diamond:As (Fd-3m host, 3.12% As occupancy of the C sites, 5.5×10²¹ dopants per cm³) (r2SCAN cell size and shape kept as before doping, periodically spaced neutral dopants, local point group -43m) was studied in DFT (r2SCAN) (remark: not checked against measurements), where its mean As nearest-neighbour bond length equals 1.767 Å, its As displacement from the substitutional site equals 0.00 Å and its mean NN distance dNN of the replaced atom (undoped host) equals 1.541 Å.

Within DFT (r2SCAN), arsenic-doped CdTe (F-43m) with a dopant concentration of 2.3×10²⁰ atoms/cm³ (1.56% of the tellurium replaced) (neutral impurity centers of point symmetry -43m, periodically repeated, lattice vectors from the r2SCAN+rVV10 pristine crystal) (remark: not checked against measurements) is found to have a mean As nearest-neighbour bond length of 2.582 Å, an As displacement from the substitutional site of 0.00 Å and a mean NN distance dNN of the replaced atom (undoped host) of 2.822 Å.